DFT-PBEsol run on monoclinic Ta₆O in C2/m finished: enthalpy of formation = -0.55 eV per atom
MACE-MPA-0 (machine-learned potential) run on Mn5Si2Al in I4/mmm finished: enthalpy of formation = -0.30 eV per atom